According to r²SCAN, the (0001) surface plane of hexagonal ZnHf2N in P6_3/mmc has a surface energy of 1.88 J/m2.